DFT results

According to r2SCAN+D3(BJ), a Si dopant on an As site (SiAs) (site 1 of 2) in In$_{3}$As$_{2}$Sb in P6$_{3}$mc, No. 186 (site fraction 1/12) has a substitutional energy of 1.5 eV.